First-principles data

Calculations on LiAl3 [Cmmm] (using the ZnAl3 cell parameters) with r2SCAN+SOC yield a N(E) within ~0.2 eV of EF of 0.366 states/eV per atom and an average vF of 11.23 10⁵ m/s. Calculations on V2MoMn [F-43m] with vdW-DF-cx yield a N(E) within ~0.2 eV of EF of 0.573 states/eV per atom and an average vF of 4.760 10⁵ m/s. With DFT-HSE06, we obtain for Zr2C [P-3m1] (using the Nb2C cell parameters) a N(E) within ~0.2 eV of EF of 0.413 states/eV per atom and an average vF of 4.068 10⁵ m/s. With DFT-r2SCAN, we obtain for MnRhCoSi [F-43m] a N(E) within ~0.2 eV of EF of 0.234 states/eV per atom, an average vF of 6.900 10⁵ m/s, a spin polarisation in the vicinity of the Fermi level of 93.32 % and a highest spin moment of any atom of 3.533 μB. Calculations on CsHgSb [R3m] with DFT-HSE06 yield a N(E) within ~0.2 eV of EF of 0.049 states/eV per atom. With rVV10, we obtain for Sn2S3 [P-3m1] (using the Sn2Se3 cell parameters) a N(E) within ~0.2 eV of EF of 0.349 states/eV per atom. Calculations on ZrTiPd2Cu2Al2 [P-4m2] with MS-PBEl yield a N(E) within ~0.2 eV of EF of 0.451 states/eV per atom. Calculations on PdNiSn4 [R-3m] with r2SCAN+rVV10 yield a N(E) within ~0.2 eV of EF of 0.367 states/eV per atom.